Simulation summary

fluorite PtAl2(110) under a thin melt-quenched Al2O3 layer (layer of 51 atoms per nm², mean of 2 samples, 148 Å² surface cell) was studied in PBEsol + Boltzmann transport (remark: the same calculation in r2SCAN missed its lab check on pure metals; a learned potential made the layer), where its complement of the specularity parameter, 1 - p (0 for specular scattering) equals 0.893, its dρ/d(1/t) per surface in the thick-film limit, averaged over transport directions equals 12.94 μΩ cm nm, its Δρ·d per surface, thick-film limit, I ∥ [1-10] equals 12.26 μΩ cm nm and its Δρ·d per surface, thick-film limit, I ∥ [001] equals 13.62 μΩ cm nm.